Computed values

## CH3O on the (211) surface of rhodium precovered with 2.8 CH2CHCH2 species per nm², slab cell with a surface area of 1.07 nm²
RPBE//rev-vdW-DF2 results
remark: the same calculation in rev-vdW-DF2 missed its lab check on clean surfaces
reaction energy to form it from the gases CH4, H2O and H2: 1.71 eV
ΔE_ads relative to the clean surface (positive = weaker adsorption): 0.60 eV

## CCHCHCC adsorbed on the Ir(211) surface precovered with 3.7 × 10^14 O atoms/cm², slab cell with a surface area of 1.09 nm²
rev-vdW-DF2 results
remark: this method missed its lab check on clean surfaces
energy of formation from CH4(g) and H2(g): 6.06 eV
ΔE_ads relative to the clean surface (positive = weaker adsorption): 1.03 eV